CuAu-ordered InGaP2 in P-4m2, tetragonal by LDA (VWN) -> computed smallest direct gap 0.715 eV [expt.: Ga0.5In0.5P (alloy, F-43m): band gap = 1.9 eV (298 K, direct, random alloy (disordered Ga/In))]